According to DFT (LDA), ZnMnAsO (space group P4/nmm) (spins up-up-down-down) has a calculated band gap of 0.00 eV.

According to optB88-vdW, Ti2SiPTe2 (space group P-4m2) has a density of states within about 0.2 eV of the Fermi level of 0.350 states/eV per atom.